{"compound": "Y2Ir3Zn", "space_group": "R-3m", "system": "Rh substituting for Ir, 1 in 12", "method": "DFT (LDA)", "remark": "doubtful: it includes the strain energy of another functional's geometry", "substitutional energy [eV]": 0.00}
{"compound": "Fe3C-type Pt3Si", "experiment": "Pt3Si (phase not stated): formation enthalpy = -211 kJ/mol (298 K)", "method": "hybrid DFT (HSE06)", "remark": "doubtful: it includes the strain energy of another functional's geometry", "formation enthalpy [eV/atom]": -0.67}
{"compound": "Mn6Sn2CN", "space_group": "C2/m", "method": "PBEsol+DMFT", "largest paramagnetic-state d-shell local moment at long times [μB]": 2.784, "largest instantaneous d-shell magnetic moment [μB]": 3.139}
{"compound": "MgCd2Hg2Se5", "space_group": "I-4m2", "method": "MACE-MPA-0 (machine-learned potential)", "Hill-averaged shear modulus GH [GPa]": 13.57, "modulus of elasticity (Hill average) [GPa]": 36.49, "elastic tensor component C11 [GPa]": 62.10, "elastic tensor component C12 [GPa]": 21.36, "elastic tensor component C13 [GPa]": 34.23, "elastic tensor component C33 [GPa]": 48.03}
{"compound": "ZrMo3S7Te", "space_group": "P3m1", "system": "neutral missing S atom (V_{S}) (site 6 of 7), 36 atoms per supercell, pure elements as reference", "method": "PET-OMat-S (machine-learned potential)", "remark": "doubtful: it includes the strain energy of another functional's geometry", "defect formation energy [eV]": 2.88}
{"compound": "Ca2LaCu", "space_group": "P4mm", "system": "(110)-oriented surface, film 7.6 angstroms in thickness", "method": "r2SCAN+SOC", "workfunction [eV]": 2.84}
{"compound": "Ra2MgF6", "space_group": "I4/mmm", "system": "(100)-oriented surface, film 6.1 angstroms in thickness", "method": "DFT (r2SCAN)", "surface energy [J/m^2]": 0.67}
{"compound": "PbSnSSe", "space_group": "Cm", "system": "(010) surface, 10.6 Å film", "method": "DFT-PBEsol", "surface energy [J/m^2]": 0.41}
{"compound": "BaIrRhB2", "space_group": "I-4m2", "system": "(100)-oriented surface, film 5.8 angstroms in thickness", "method": "DFT (LDA)", "remark": "doubtful: it includes the strain energy of another functional's geometry", "surface energy [J/m^2]": 1.98}
{"compound": "ZrPd2Sb", "space_group": "P6_3/mmc", "system": "Ga dopant on a Sb site (Ga_{Sb}), substituted fraction x = 1/8", "method": "hybrid DFT (HSE06)", "mean density of states in a window of roughly ±0.4 eV centred on EF [states/eV per atom]": 0.416}
{"compound": "Ti2CAs", "space_group": "P6_3/mmc", "method": "OFR2", "formation enthalpy [eV/atom]": -1.03}
{"compound": "Ru4Ir5Co3", "space_group": "P3m1", "method": "DFT-PBEsol", "maximum atom-resolved spin moment [μB]": 1.411}
{"compound": "Sr2P", "space_group": "Fd-3m", "system": "(001)-oriented surface, film 6.2 angstroms in thickness", "method": "SevenNet-l3i5 (machine-learned potential)", "surface energy [J/m^2]": 0.36}
{"compound": "Rh4NiZnIn2", "space_group": "P4/mmm", "system": "Sn substituting for In (site 2 of 2), 12.5% Sn", "method": "DFT-PBEsol", "mean density of states in a window of roughly ±0.4 eV centred on EF [states/eV per atom]": 0.722, "spin polarisation of the electronic states near the Fermi level [%]": -36.25, "net μ_spin per cell [μB]": 7.005, "maximum atom-resolved spin moment [μB]": 0.856}
{"compound": "RuNi5", "space_group": "Pmmn", "system": "(001)-oriented surface, film 10.0 angstroms in thickness", "method": "CHGNet 0.3.0 (machine-learned potential)", "surface energy [J/m^2]": 2.10}
{"compound": "Fe2Pt2PdNi", "space_group": "Cm", "method": "DFT-PBEsol", "aggregate compressional wave velocity VP [km s⁻¹]": 4.992, "isotropic aggregate VS [km s⁻¹]": 2.606, "elastic-constant Debye temperature TD [K]": 367.5}